Simulation summary

Q: What does rev-vdW-DF2 give for In substituted for a single top-layer N atom at the (100) face of TiN (relaxed In position: off-site) (remark: run without spin, though it may be magnetic)?
A: The height of In above the clean surface's top atoms is 1.82 Å, the displacement of In from the lattice site is 1.82 Å, the distance from In to the nearest Ti is 2.97 Å, the distance from In to the nearest N is 3.51 Å, the Bader charge of In is -0.47 e and the largest displacement of a host atom is 0.14 Å.

Q: What does rev-vdW-DF2 give for one In dopant atom occupying a lattice site in the surface plane of FM Ni(100)?
A: The height of In above the clean surface's top atoms is 0.62 Å, the displacement of In from the lattice site is 0.62 Å, the distance from In to the nearest Ni is 2.59 Å, the Bader charge of In is 0.41 e, the change in the slab's magnetic moment is -1.8 μB and the largest displacement of a host atom is 0.05 Å.